Calculated properties

## Na4V2O7 [C2/m, #12]
PBE+U results
cell volume per atom: 14.9 Å³/atom

## InSb [P4/mmm], started as P4/mmm
r²SCAN results
D(E) averaged from about 0.2 eV below to about 0.2 eV above E_F: 0.502 states/eV per atom
mean Fermi speed: 10.09 10⁵ m/s

## La2OSe2, two-dimensional (2D) nanosheet
HSE results
calculated E_g: 0.98 eV

## ordered In0.25Ga0.75Te0.25Se0.75 [P3m1, #156], +2.4% [1-100]/[11-20] shear strain
MACE-MPA-0+D3(BJ) (machine-learned potential) results
softest optical mode frequency at q = 0 (negative if unstable): 20.56 cm^-1